organosilicate glass (SiCOH) with two methyl groups to three Si (modelled as Si27C18O45H54), one Cl2 molecule, at one cell's bottleneck, centred 1.57 Å from the nearest atom of the undisturbed glass, closest contact Cl to H 2.40 Å by r2SCAN on r2SCAN+rVV10 geometries (remark: not checked against measurements; the glass is a bond-switching model; for the intact gas, which may also react with the glass) → activation energy for permeation, from the gas phase to the top of the easiest path through the glass 0.69 eV, bottleneck energy of the easiest diffusion path through the glass, relative to the most stable site 0.75 eV
amorphous HfO2 with 6.7 OH per nm², reaction O-H* + HfCp(NMe2)3 → O-Hf(C5H5)(NMe2)2* + HNMe2 (HfCp(NMe2)3 = (cyclopentadienyl)tris(dimethylamido)hafnium) at a full inhibitor layer of trichloro(propyl)silane (bound by Si(nPr)Cl3 + H* → SiC3H7Cl2* + HCl; 2.5 per nm²), less one molecule per cell,, 1.19 nm² cell, gas at 10 Pa by transition-state theory on optB88-vdW//r2SCAN+rVV10 (remark: not checked against measurements; a surface atom is drawn up, over an unknown barrier; from a constrained structure, not a true saddle; one patch of a glass that a learned potential made; the top may be a constrained point on the way into the layer; with estimated vibrations) → lg(r<sub>net</sub> / s⁻¹) per site, competing pathways excluded, T = 150 °C -8.1, lg(r<sub>net</sub> / s⁻¹) per site, competing pathways excluded, T = 250 °C -7.4, lg(r<sub>net</sub> / s⁻¹) per site, competing pathways excluded, T = 350 °C -7.4
In-Ga-O in the amorphous phase (In:Ga at. ratio 1:1), O atom (neighbours In at 2.10 Å (which has 7 O), In at 2.10 Å (5 O), In at 2.17 Å (4 O), In at 2.28 Å (7 O); 2.95 Å from the defect) at an O vacancy (charge +1; the missing O was bonded to 3 In and 1 Ga; nearest metals Ga at 2.1 Å, In at 2.1 Å, In at 2.3 Å, In at 2.5 Å and Ga at 3.3 Å) by LAK on r2SCAN geometries (remark: a learned potential made the glass; this form is never the stable one in HSE06) → site-projected s spin magnetisation (PAW sphere) 0.007 electrons, α minus β p-electron population in the atom's PAW sphere 0.057 electrons
In-Zn-O in the amorphous phase (In:Zn at. ratio 2:1), O atom (bonded to 1 In and 3 Zn; 2.62 Å from the defect) at an O vacancy holding one H (charge -1; as H on metal; the missing O was bonded to 3 In and 1 Zn; nearest metals Zn at 1.8 Å, In at 1.8 Å, In at 2.2 Å, Zn at 2.9 Å and In at 3.2 Å) by DFT-r2SCAN (remark: such values missed their lab check; a learned potential made the glass; it may ionize in a larger cell; metals trap two of the electrons, and in HSE06 such forms are almost never as stable as charge +1; the sign means little, as η is near 1) → electric quadrupole coupling constant C_Q of the O-17 nucleus 2.00 MHz, asymmetry parameter η of the electric field gradient tensor 0.99